low-density amorphous InGaZnO4 (5.53 g/cm³), Zn atom (bonded to 3 O; 2.61 Å from the defect) at interstitial H (charge -1; as a hydroxyl; nearest metals Zn at 2.6 Å, In at 2.8 Å, Ga at 2.9 Å, Ga at 2.9 Å and In at 3.1 Å) | HSE06 on r2SCAN geometries (remark: such values missed their lab check; a learned potential made the glass; it may ionize in a larger cell; metals trap two of the electrons, and in HSE06 such forms are almost never as stable as charge +1) | zinc-67 quadrupolar coupling C_Q: 25.4 MHz
aqueous-phase attack of the HF2⁻ ion that cleaves the Si–N bond of Si(NHSiH3)2(NH2)-NH2 (a cluster representing silicon nitride), associative pathway, 3 additional explicit waters, etchant concentration 1 mol/L | ωB97M-V/SMD//B3LYP-D4 (remark: this method missed its lab check; ωB97M-V's Si-N barriers are far below those from measured etch rates) | ΔG‡ component at 25 °C from the electronic energy in vacuum: -10.2 kJ mol⁻¹ | continuum solvation contribution to the Gibbs energy of activation at 25 °C: -35.3 kJ mol⁻¹ | contribution of the zero-point energy change to the free energy of activation at 25 °C: 22.6 kJ mol⁻¹ | thermal enthalpy correction to ΔG‡ (excluding ZPE) at 25 °C: -1.7 kJ mol⁻¹ | −TΔS‡ at 25 °C: 57.2 kJ mol⁻¹
single osmium atom adsorbed on the aluminum-terminated (111) face of OsAl in the CsCl structure, bulk-truncated surface, most stable termination | RPBE (remark: the same calculation in r2SCAN missed its lab check on pure metals' adatoms; this ideal face wouldn't be stable in equilibrium; uses lower magnetic states in which it wasn't relaxed) | Em: 1.57 eV
gas-phase reaction Al(N(CH3)2)2(MeCp) → AlH(N(CH3)2)(MeCp) + CH3NCH2 | optB88-vdW//PBE0-D3(BJ) (remark: the same calculation in ωB97M-V missed its lab check on main-group barriers) | enthalpy barrier at 298 K for one step: 145.5 kJ mol⁻¹